{"formula": "Cu2Al3 intermetallic", "sg": "P-3m1", "case": "Cl at a vacancy of Cu near Cu on Al's site, replacing one 1a Al atom", "xc": "r2SCAN", "remark": "not checked against measurements", "formation energy relative to that of off-center Cl on Al's site, at the 1a Al site [eV]": -0.35}
{"formula": "amorphous indium-zinc oxide (2:1 In:Zn)", "case": "O atom (bonded to 3 In and 1 Zn; 3.87 Å from the defect) at interstitial H (charge -1; as a hydroxyl; nearest metals In at 2.4 Å, In at 2.7 Å, In at 2.7 Å, In at 2.8 Å and Zn at 2.8 Å)", "xc": "HSE06 on r2SCAN geometries", "remark": "such values missed their lab check; a learned potential made the glass; the structure isn't a minimum in HSE06; it may ionize in a larger cell; metals trap two of the electrons, and in HSE06 such forms are almost never as stable as charge +1; the sign means little, as η is near 1", "quadrupole coupling C_Q of ¹⁷O [MHz]": -0.91}
{"formula": "HfZrO4", "sg": "Pc", "case": "Sc on Hf's site, net spin 2 μB at charge +1 and 1 μB at charge 0", "xc": "DD-r2SCAN", "remark": "the same atoms are lower as another defect; the host itself traps this carrier about as well", "transition level above valence band (+1/0) [eV]": 0.91, "transition level below conduction band (+1/0) [eV]": 5.42}
{"formula": "cleavage of hydrogen from surface-bound CH3C(CH3)NCHCH2, with CH3C(CH3)NCHCH and H both staying adsorbed, on Ni2Al3(10-11) terminated by aluminum", "xc": "rev-vdW-DF2", "remark": "not checked against measurements", "reaction energy (each species adsorbed separately) [eV]": 0.31}
{"formula": "monoclinic HfO2", "case": "complex formed by W on the Hf site and a Hf vacancy defect (WHf–VHf), N↑ − N↓ equivalent to 1 μB at q = -1 and 0 μB at q = -2", "xc": "HISS", "remark": "one charge is never the lowest (negative U); the host also self-traps holes; such values missed their lab check", "vertical emission energy if radiative (hole capture at charge -2) [eV]": 0.46, "vertical photoionization energy (hole release from charge -1) [eV]": 3.82}
{"formula": "first-order saddle point on the gas-phase protolysis pathway from AlF3 + HBr to AlBrF2 + HF", "case": "singlet PES", "xc": "ωB97X-D3(BJ)", "magnitude of the imaginary frequency [cm-1]": 690, "total Hirshfeld charge on the first reactant's atoms [e]": -0.15}
{"formula": "thermal ALD of HfSi on Si-terminated HfSi(210) (axes b < c < a) from HfF4, then SiHCl3, then H2", "case": "doses: 10 Pa for 2 s then 100 Pa for 10 s then 100 Pa for 10 s, with 5 s purges", "xc": "a mean-field microkinetic model on r2SCAN+rVV10//rev-vdW-DF2 (worse than guessing on published processes)", "remark": "this model missed its lab check; some by-products' volatility is assumed", "lowest temperature of the ALD window (scanned from 50 to 400 °C) [°C]": 400, "highest temperature of the ALD window (scanned from 50 to 400 °C) [°C]": 400}
{"formula": "amorphous indium-zinc oxide (1:1 In:Zn)", "case": "O atom (neighbours Zn at 1.95 Å (which has 4 O), In at 2.07 Å (5 O), In at 2.13 Å (5 O); 3.56 Å from the defect) at an O vacancy (charge 0; the missing O was bonded to 1 In and 3 Zn; nearest metals In at 1.5 Å, Zn at 1.9 Å, Zn at 2.2 Å, Zn at 2.9 Å and Zn at 3.3 Å)", "xc": "r2SCAN", "remark": "not checked against measurements; a learned potential made the glass; with the core hole its sign may differ", "initial-state O 1s binding-energy shift (relative to its element's mean in the defect-free film) [eV]": -0.41, "initial-state O 1s binding-energy shift (relative to the same atom without the defect) [eV]": -0.54}
{"formula": "Si-N bond breaking by H2O (aqueous, Si3N4 cluster model SiF3-NHSi(NH2)3)", "case": "associative mechanism, in pure water, 3 extra water molecules treated explicitly", "xc": "ωB97M-V/SMD//B3LYP-D4", "remark": "this method missed its lab check", "Gibbs energy of the reactant complex relative to the separated reactants (25 °C) [kJ/mol]": 13.3, "Gibbs energy of the first intermediate relative to the separated reactants (adduct, 25 °C) [kJ/mol]": 13.2, "Gibbs energy of the second intermediate relative to the separated reactants (adduct, 25 °C) [kJ/mol]": -39.2, "Gibbs energy of the third transition state relative to the separated reactants (H transfer, 25 °C) [kJ/mol]": 17.2, "Gibbs energy of the third intermediate relative to the separated reactants (adduct, 25 °C) [kJ/mol]": -18.0, "Gibbs energy of the fourth transition state relative to the separated reactants (Si-N breaks and H transfer, 25 °C) [kJ/mol]": 1.8}
{"formula": "a free-standing (-201) film of 4 cation layers cut from θ (C2/m) Al2O3", "case": "indexed on a 11.8 × 2.9 × 5.6 Å cell, bare", "xc": "r2SCAN+rVV10", "remark": "the same calculation in HSE06 missed its lab check; the k-mesh can miss a band edge", "ionisation energy (from the bulk band edge, mean of both faces) [eV]": 7.88}
{"formula": "Sb-doped In2O3 (Ia-3, 9.5×10²⁰ cm⁻³, 3.12% of In sites substituted)", "case": "neutral dopant in a periodic supercell, site coordinated by 6 O, undoped r2SCAN lattice parameters, site symmetry -3, without SOC", "xc": "HSE06 on r2SCAN geometries", "remark": "not checked against measurements; another form is close in energy, and other methods may prefer it; the Fermi level is uncertain", "Fermi level above the conduction band edge [eV]": 1.779}
{"formula": "tantalum nitride Ta2N", "sg": "P-3m1", "case": "freestanding NW (wire axis ∥ [2-1-10], D = 1.15 nm), 24 atoms/cell, cell formula Ta16N8, 300 K, I ∥ wire axis, site-projected within atomic spheres", "xc": "r2SCAN", "remark": "magnetic here, unlike the bulk, perhaps spuriously", "share of the ballistic conductance (on the undercoordinated atoms) [%]": 34.0}
{"formula": "a-InGaZnO (In:Ga:Zn = 3:1:2)", "case": "O atom (bonded to 1 In and 2 Ga; to 2 In and 2 Ga without the defect; 2.60 Å from the defect) at an O vacancy (charge +2; the missing O was bonded to 1 In, 2 Ga and 1 Zn; nearest metals Zn at 2.2 Å, Ga at 2.3 Å, Ga at 2.4 Å, In at 2.5 Å and Zn at 3.4 Å)", "xc": "LAK on r2SCAN geometries", "remark": "such values missed their lab check; a learned potential made the glass", "quadrupole coupling C_Q of ¹⁷O [MHz]": 5.21}
{"formula": "a-InGaZnO (In:Ga:Zn = 1:3:2)", "case": "O atom (bonded to 3 Ga and 1 Zn; 3.87 Å from the defect) at interstitial H (charge +1; as a hydroxyl; nearest metals Zn at 2.2 Å, Zn at 2.4 Å, In at 2.6 Å, Zn at 2.6 Å and Ga at 2.9 Å)", "xc": "r2SCAN", "remark": "such values missed their lab check; a learned potential made the glass", "quadrupole coupling C_Q of ¹⁷O [MHz]": -2.24, "field-gradient asymmetry η": 0.41}
{"formula": "a single Ta adatom on Rh(100)", "xc": "transition-state theory on PBEsol with r2SCAN+rVV10's prefactor", "remark": "the same calculation in r2SCAN+rVV10 missed its lab check on barriers; the adatom is metastable, as it's lower once it enters or rearranges the surface; the prefactor is assumed, and may be tenfold off", "rate per path of exchange with a surface atom (25 °C) [s⁻¹]": 1e-09, "rate per path of exchange with a surface atom (100 °C) [s⁻¹]": 1.9e-05, "rate per path of exchange with a surface atom (250 °C) [s⁻¹]": 1.5, "rate per path of exchange with a surface atom (400 °C) [s⁻¹]": 730}
{"formula": "SiC", "sg": "P63mc", "case": "Al_Si at the C core of the vacancy-type Frank partial, 4H polytype, b = 1/4[0001], line direction ⟨11-20⟩, fault plane (0001), lowest-energy core found, one defect every 12.3 Å along the line", "xc": "r2SCAN", "distance from Al to its nearest atom (in the bulk, charge -1) [Å]": 1.97, "Löwdin charge of Al (in the bulk, charge -1) [e]": 0.83}
{"formula": "2H-AlN", "case": "complex formed by Hf on the Al site and a H interstitial (Hf_Al–H_i), charge -1, C1 symmetry, local vibrational mode: the 3rd highest of 3", "xc": "PBEsol at r2SCAN's lattice", "harmonic wavenumber [cm-1]": 1234}
{"formula": "amorphous In-Ga-Zn oxide (In:Ga:Zn = 2:1:3)", "case": "O atom (bonded to 2 In and 2 Zn; 3.49 Å from the defect) at an O vacancy holding one H (charge -1; as H on metal; the missing O was bonded to 1 In and 3 Zn; nearest metals In at 1.6 Å, Zn at 2.0 Å, Zn at 2.0 Å, Zn at 2.2 Å and Zn at 3.1 Å)", "xc": "r2SCAN", "remark": "not checked against measurements; a learned potential made the glass; it may ionize in a larger cell; metals trap two of the electrons, and in HSE06 such forms are almost never as stable as charge +1; without the cell's charged background, about 0.2 eV higher per unit of positive charge; with the core hole its sign may differ", "initial-state O 1s binding-energy shift (relative to its element's mean in the defect-free film) [eV]": 0.10, "initial-state O 1s binding-energy shift (relative to the same atom without the defect) [eV]": -0.26}
{"formula": "wurtzite ZnO with Ce replacing Zn at the 180° domain wall on (21-30)", "case": "kinked IDB*, kink spacing 2½ cells, migrating by kink motion, charge state +2, one defect per 89 Å² of wall", "xc": "r2SCAN on r2SCAN+rVV10 geometries", "remark": "not checked against measurements; one structure has almost no gap; uncorrected for its images' field, which can attract the wall", "binding energy to the wall (positive if they attract) [eV]": 0.247, "size of its energy difference between the two domains [eV]": 0.000}
{"formula": "one adsorbed Au atom on an Ni(100) substrate", "xc": "r2SCAN+rVV10", "remark": "this method missed its lab check on metal adatoms", "adsorption energy from the free atom (negative if bound) [eV]": -4.012}
{"formula": "amorphous SiO2 terminated with free OH groups at 1.4 per nm²", "case": "etch step (*O)3Si(OH) + HCl(g) → (*O)2SiCl(OH) + *OH (HCl breaking the Si-O back bond), initial coordination shell of the reacting Si: 4 O at 1.62, 1.63, 1.65 and 1.66 Å, scissile bond 1.66 Å, supercell area 1.45 nm²", "xc": "r2SCAN+rVV10", "remark": "this method missed its lab check on barriers; one patch of a glass that a learned potential made; one site of one small amorphous model; the surface is metastable, as it has a lower form", "activation barrier (from the adsorbed state) [eV]": 0.81, "transition-state energy (relative to the separated reactants) [eV]": 0.42, "reverse barrier [eV]": 1.87}
{"formula": "clean cubic TaN(100) in a distorted geometry", "case": "Zr atom (bonded to 3 N and 5 C, and to N of the surface) of intact adsorbed ZrCp(NMe2)3, surface concentration Γ = 0.65 nm⁻²", "xc": "r2SCAN ΔSCF on r2SCAN+rVV10 geometries", "remark": "its lab check passed, but had no case like this; the thin slab distorts; the surface is metastable, as it has a lower form; the slab is probably too thin, so it may be 0.4 eV off; its calibration, in a metal, may not carry over; less sure for a transition metal in a compound", "core-level Zr 3d5/2 binding energy (from the Fermi level, calibrated to one measured line) [eV]": 180.54}
{"formula": "initially clean NiSi(010) (Pnma setting, b the shortest axis) after adsorption of 3.5 N/nm²", "case": "removal of one surface atom as Ni(g), lateral cell area of 1.13 nm²", "xc": "r2SCAN+rVV10", "remark": "not checked against measurements; a rebuilt layer, which a real surface needn't reach; an upper bound; the starting surface has a lower form", "removal energy (at the easiest site found, with any ligands taken from the surface) [eV]": 6.32}
{"formula": "solution-phase oxidation of the Si-Si linkage of Si(OH)3-Si(SiH3)(GeH3)2 (a molecular cluster representing SiGe) by HO2⁻ in water", "case": "1 M etchant, +3 explicit H2O, multi-step oxidation", "xc": "LC-ωPBE-D3(BJ)/SMD//B3LYP-D4", "remark": "this method missed its lab check", "Gibbs energy of the reactant complex relative to the separated reactants (25 °C) [kJ/mol]": -17.3, "Gibbs energy of the first transition state relative to the separated reactants (Si-O forms and H transfer, 25 °C) [kJ/mol]": 23.6, "Gibbs energy of the intermediate relative to the separated reactants (adduct, 25 °C) [kJ/mol]": 1.6, "Gibbs energy of the second transition state relative to the separated reactants (Si-O forms, Si-Si breaks, O-O breaks and H transfer, 25 °C) [kJ/mol]": 43.3, "Gibbs energy of the product complex relative to the separated reactants (25 °C) [kJ/mol]": -514.9}